Computed values

[optB88-vdW] ordered CrP0.5As0.5 [#187]: magnetic moment per atom = 1.13 μB/atom
[DFT-PBEsol] ordered MgS0.5Te0.5 [#156], (0001)-plane biaxial strain: -1%: minimum optical phonon frequency ω_min at the Γ point (imaginary modes negative) = 26.56 cm⁻¹, ⟨ε∞⟩ = 5.083, polarization-averaged long-wavelength refractive index = 2.255
[revPBE] Cd3Hg3S5Se [#156], (0001)-plane biaxial strain: -3% (remark: doubtful: the gap is so narrow that the bands may be crossed or inverted): calculated band gap = 0.05 eV
[DFT-PBE] CuGaO2 [#160], external pressure of 1.5 GPa: density of states within about 0.2 eV of the Fermi energy = 0.380 states/eV per atom, Fermi-surface average of vF = 1.703 10⁵ m/s
[LAK] CuVSSe [#25]: magnetic moment per atom = 0.50 μB/atom
[PET-OMat-S (machine-learned potential)] Ti3Ta3C4Si2 [#156]: c44 = 153.2 GPa
[DFT-PBE] CoPt2PdSi4 [#6], (100)-plane biaxial strain: -2%: largest Pt–ligand distance in the first coordination shell = 2.883 angstrom, ε⊥ (normal to the (100) plane) = 1.915 %
[DFT-PBEsol] Sr2HfRuO6 [C2/m]: density of states within about 0.2 eV of the Fermi energy = 0.268 states/eV per atom, degree of spin polarisation around EF = -92.74 %
[SCAN] ordered Ge0.2Sn0.8S0.4Te0.6 [#107], external pressure of 1 GPa (remark: doubtful: the gap is so narrow that the bands may be crossed or inverted): calculated minimum direct band gap = 0.186 eV
[PET-OMat-S+D3(BJ) (machine-learned potential)] TaSbO5 [I4mm]: minimum optical phonon frequency ω_min at the Γ point (imaginary modes negative) = -153.1 cm⁻¹
[SCAN] orthorhombic Bi2Se3 (remark: doubtful): hole effective mass mh* harmonically averaged over directions = 0.653 m0; vs experimental value: Bi2Se3 (R-3m): hole mass = 0.125 m_e
[PET-OMAD-S (machine-learned potential)] VSi3C4 [P3m1]: incompressibility = 211 GPa
[PBE0+D3(BJ)] Zn6S4SeTe [P3m1]: calculated minimum direct band gap = 1.881 eV
[PBE+U] RbNa2Ni3F9 [#194]: maximum atom-resolved spin moment = 1.820 Bohr magnetons
[DFT-PBE] TiNbCo4Al2 [#166]: formation energy per atom = -0.52 eV per atom
[DFT-HSE06] Cu2ScAlO4 [#164]: calculated band gap = 3.26 eV